DFT results

When Hf3 O8 Si1 in P-43m is calculated with r²SCAN, the bulk modulus B is 253 GPa.